Simulation summary

Co on La's site in hexagonal La2O3 (space group P-3m1) (charge +1, spin 5/2, about C3v symmetry, nucleus: La with 7 O at 2.36 to 2.67 Å, 3.99 Å from the atom with the most spin, mean of 6 alike) was studied in DD-PBE0 on HSE06 geometries (remark: hardly checked against measurements for such a metal; the isotropic part lacks core polarization), where its isotropic hyperfine constant a$_{iso}$ of ¹³⁹La equals 3.17 MHz and its anisotropic ¹³⁹La hyperfine coupling constant b (A∥ = a + 2b) equals 0.90 MHz.